an O vacancy near the o-HfO₂(100)/a-SiO₂ interface (d = 4.4 Å from interface 1 into a-SiO₂, local coordination 2 × Si) was studied in HISS (remark: one site in one model; shallow levels aren't counted), where its preferred charge state with EF at the top of the valence band of orthorhombic HfO₂ equals 2 e and its favored charge state at EF = EC of orthorhombic HfO₂ equals 0.00 e.